crystal, symmetry, case, expt., method, calculated E_gap [eV]
monoclinic C8H18N4O6, P2_1/c, at a pressure of 1 GPa, -, r2SCAN+D3(BJ), 3.92
monoclinic Ir3TiAl4, P2/m, lattice fixed to that of Ir3CuAl4, -, DFT-PBEsol, 0.00
1T-HfS2, P-3m1, -2% uniaxial strain along [0001], unstrained HfS2 (P-3m1): band gap 2.0 eV (indirect), HSE12, 2.15
trigonal Ni2AuIn2, P3m1, -, -, hybrid DFT (HSE06), 0.00